La1 N3 W1 in R3m, No. 160
functional: r²SCAN+D4
V/N: 12.9 Å³/atom

Y11Ni4Al9 in Cmmm
functional: r2SCAN
V/N: 21.6 Å³/atom